First-principles data

formula	space group	system	method	remark	result
TiTa2W	C2	-	DFT-PBEsol	-	DOS near EF (about ±0.4 eV) 1.118 states/eV per atom; highest phonon frequency at q = 0 for the cell used in the calculation 252.7 cm^-1; mixing energy relative to TiW3 and TiTa3 in the Immm structure -33.21 meV atom⁻¹
In3Ga3NAs5	Pmm2	-	hybrid DFT (HSE06)	-	DOS near EF (about ±0.4 eV) 0.024 states/eV per atom
Ta2NbRu6Pt3	C2/m	at 8 GPa	DFT-PBEsol	-	DOS near EF (about ±0.4 eV) 0.701 states/eV per atom
Fe4AlGa3Ge4	I4mm	-	hybrid DFT (HSE06)	-	DOS near EF (about ±0.4 eV) 0.305 states/eV per atom; polycrystalline shear modulus in the Voigt-Reuss-Hill approximation 97.75 GPa; Young's modulus E in the Hill approximation 240.8 GPa; highest phonon frequency at q = 0 for the cell used in the calculation 366.2 cm^-1; mixing energy relative to FeAlGe and FeGaGe in the P4/nmm structure -0.786 meV atom⁻¹; ν_VRH 0.232
V2Ru3Zn	P4/mmm	-	DFT (r2SCAN)	-	DOS near EF (about ±0.4 eV) 0.654 states/eV per atom
Ce4Mn4SiGe3	I4mm	at 10 GPa	DFT-PBEsol	doubtful: two programs disagree under PBEsol	DOS near EF (about ±0.4 eV) 1.776 states/eV per atom
Ti2Nb2VFe	C2/m	-	AM05	-	DOS near EF (about ±0.4 eV) 0.989 states/eV per atom
CrCo2	Fmmm	-	DFT (r2SCAN)	-	DOS near EF (about ±0.4 eV) 1.352 states/eV per atom; highest phonon frequency at q = 0 for the cell used in the calculation 315.5 cm^-1